Computed values

According to r2SCAN, the (110) face of HfRh$_{3}$B (Pm-3m) has a surface energy of 2.4 J/m^2.
At the r2SCAN level, the (105) face of Ba$_{2}$SrO$_{3}$ (Immm) shows a surface energy of 0.5 J/m^2.
At the r2SCAN level, the (20-1) face of Y$_{8}$Sc$_{18}$VN$_{27}$ (C2/m) shows a surface energy of 1.6 J/m^2.
At the r2SCAN level, the (112) surface of CaAgF4 (I4/mcm) shows a surface energy of 0.6 J/m^2.
According to r2SCAN, the (110) face of Y$_{2}$CoGe$_{4}$ (Amm2) (treated as non-magnetic) has a surface energy of 1.3 J/m^2.
According to r2SCAN, the (11-1) face of Ba$_{2}$GeAs$_{2}$ (P2$_{1}$/c) has a surface energy of 0.5 J/m^2.
At the r2SCAN level, the (120) face of Zn$_{3}$MoN$_{4}$ (Pmn2$_{1}$) shows a surface energy of 1.1 J/m^2.
At the r2SCAN level, the (001) face of MgHgCd$_{2}$Se$_{4}$ (I-42m) shows a surface energy of 0.5 J/m^2.
At the r2SCAN level, the (111) face of lithium zinc nitride (LiZnN) (F-43m) (remark: may be polar) shows a surface energy of 1.1 J/m^2.
According to r2SCAN, the (010) surface of GaRuO4 (Cmmm) has a surface energy of 0.4 J/m^2.
According to r2SCAN+rVV10, the (001) surface of Y2Se (Cmcm) has a surface energy of 0.9 J/m^2.
At the r2SCAN level, the (10-15) face of Ce$_{3}$Au$_{2}$Sb$_{3}$ (P6$_{3}$/mmc) shows a surface energy of 0.8 J/m^2.
At the r2SCAN+rVV10 level, the (20-1) face of TmSb$_{15}$Br$_{48}$ (Cm) shows a surface energy of 0.1 J/m^2.
According to r2SCAN, the (112) surface of MgIn2GeN4 (I-42m) (remark: may be polar) has a surface energy of 2.1 J/m^2.
According to r2SCAN, the (211) face of FeSi-type rhenium monosilicide has a surface energy of 2.7 J/m^2.
At the r2SCAN level, the (10-10) face of BaPd$_{3}$In$_{2}$ (P6/mmm) shows a surface energy of 0.9 J/m^2.
According to r2SCAN, the (101) face of Ti$_{6}$ON$_{2}$ (P4$_{2}$/mnm) has a surface energy of 2.5 J/m^2.
At the r2SCAN level, the (010) face of ordered Hf$_{0.125}$Ti$_{0.875}$O$_{2}$ (P1) shows a surface energy of 1.2 J/m^2.
According to r2SCAN+rVV10, the (230) face of MgAl$_{2}$GeN$_{4}$ (Pmn2$_{1}$) has a surface energy of 2.3 J/m^2.
According to r2SCAN, the (10-11) face of V$_{2}$IrC (P6$_{3}$/mmc) has a surface energy of 2.8 J/m^2.
At the PBEsol level, the (110) face of Heusler YPd$_{2}$Sn shows a surface energy of 1.1 J/m^2.
According to r2SCAN, the (130) face of hollandite-type manganese(IV) oxide has a surface energy of 1.1 J/m^2.
At the r2SCAN level, the (11-2) face of TiIr$_{4}$ (C2/m) shows a surface energy of 2.4 J/m^2.
According to r2SCAN, the (01-11) face of Cu$_{2}$InSe$_{2}$S (P-3m1) has a surface energy of 0.2 J/m^2.